{"compound": "Ga7As3O18", "space_group": "P-1", "method": "r2SCAN+rVV10", "E_f [eV/atom]": -1.82}
{"compound": "lanthanum copper oxytelluride (LaCuOTe)", "space_group": "P4/nmm", "system": "(102)-oriented surface", "method": "r²SCAN", "specific surface energy [J m-2]": 0.48}